Within r2SCAN, the 12 O atoms (those within 4 Å of the defect) at interstitial H (charge -1; as H on metal; nearest metals Ga at 1.6 Å, Zn at 1.8 Å, Zn at 2.5 Å, Ga at 2.6 Å and Zn at 2.7 Å) in InGaZnO4 (amorphous, quench rate = 3 K/ps) (remark: not checked against measurements; a learned potential made the glass; usually not the lowest form at this charge; without the cell's charged background, about 0.2 eV higher per unit of positive charge) is found to have a mean initial-state chemical shift in O 1s binding energy with respect to the same sites in the defect-free host of -0.13 eV.